InGeTe3 (R-3), sheet, 1 layer
functional: HSE06+D3
remark: doubtful
effective mass of electrons: 0.40 m0

Zn2Sn2SiGeO10 (C2)
functional: r2SCAN meta-GGA
effective mass of electrons: 0.31 m0

Na5H4F (C2/m)
functional: r2SCAN+D3(BJ)-ATM
effective mass of electrons: 0.56 m0

tetragonal Ga2SeSi (No. 122)
functional: DFT-LDA
effective mass of electrons: 0.06 m0

orthorhombic Ag2CrF8Ga (No. 65)
functional: r2SCAN+rVV10
effective mass of electrons: 0.59 m0

monoclinic F4Ge3SiSr4 (No. 6)
functional: DFT-LDA
effective mass of electrons: 0.08 m0

orthorhombic AlAs3In2 (No. 36)
functional: HSE06 hybrid DFT
effective mass of electrons: 0.07 m0

cubic AgBaBiSr (No. 216)
functional: r2SCAN meta-GGA
remark: doubtful: the gap is so narrow that the bands may be inverted
effective mass of electrons: 0.14 m0

cubic BeS4Zn3 (No. 215)
functional: SCAN+rVV10
effective mass of electrons: 0.26 m0

Ga2BN2As (Imm2)
functional: HSE06 hybrid DFT
remark: doubtful
effective mass of electrons: 0.32 m0

ScSiSe3 (R-3), sheet, 1 layer
functional: r2SCAN meta-GGA
effective mass of electrons: 0.61 m0

trigonal Li2Se2Sr (No. 164)
functional: r2SCAN meta-GGA
effective mass of electrons: 0.62 m0

monoclinic HfSe3Tl2 (No. 11), 2D form, 1 monolayer
functional: r2SCAN+rVV10
effective mass of electrons: 0.54 m0

Hf3TiS4Se4 (Cm), sheet, 2 layers
functional: HSE03
effective mass of electrons: 0.48 m0

hexagonal MoTe2 (No. 187), 2D form, 2-layer stack
functional: HSE06 hybrid DFT
effective mass of electrons: 0.46 m0

HgSe (Pnma)
functional: rev-vdW-DF2
effective mass of electrons: 0.25 m0
experimental value: HgSe (zinc blende, F-43m): electron mass 0.03 m_e

tetragonal Al2As3In2P (No. 115)
functional: DFT (PBEsol)
effective mass of electrons: 0.06 m0

trigonal AtCoO6Sr (No. 149)
functional: r2SCAN meta-GGA
effective mass of electrons: 1.25 m0

SrLaCuSe3 (P21/m)
functional: SG4
effective mass of electrons: 0.54 m0

monoclinic GeO8SiZr2 (No. 5)
functional: r2SCAN meta-GGA
effective mass of electrons: 0.72 m0

triclinic ClHgTe (No. 2), 2D form, 1 monolayer
functional: DFT-LDA
effective mass of electrons: 0.36 m0

epsilon-InSe, 2D form, 1 monolayer
functional: optB88-vdW
effective mass of electrons: 0.18 m0

BaCuSbSe3 (P21/m)
functional: r2SCAN meta-GGA
effective mass of electrons: 0.29 m0

monoclinic O16Sn5Ti3 (No. 5)
functional: DFT (PBEsol)
effective mass of electrons: 0.58 m0